Calculated properties

## amorphous InGaZnO4 quenched at 3 K/ps, O atom (bonded to 2 In and 2 Ga; 3.98 Å from the defect) at interstitial H (charge -1; as a hydroxyl; nearest metals Ga at 2.4 Å, Ga at 2.4 Å, Zn at 2.5 Å, In at 3.1 Å and In at 3.2 Å)
r²SCAN results
remark: not checked against measurements; a learned potential made the glass; metals trap two of the electrons, and in HSE06 such forms are almost never as stable as charge +1; includes a lasting rearrangement of the glass; without the cell's charged background, about 0.2 eV higher per unit of positive charge; with the core hole its sign may differ
initial-state O 1s binding-energy shift (relative to its element's mean in the defect-free film): 0.02 eV
initial-state O 1s binding-energy shift (relative to the same atom without the defect): -0.40 eV